Simulation summary

rVV10 predicts that CuAlI$_{3}$Br [Cm] (at 1.5 GPa) has a calculated smallest direct gap of 0.672 eV. HSE06@PBE gives CaSnHf$_{2}$O$_{6}$ [Amm2] a calculated smallest direct gap of 4.329 eV. HSE06@PBE predicts that GeSiO4 [Pnc2] has a calculated smallest direct gap of 5.316 eV. hybrid DFT (HSE06) gives a sheet of GeBiSbTe4 a calculated smallest direct gap of 0.798 eV.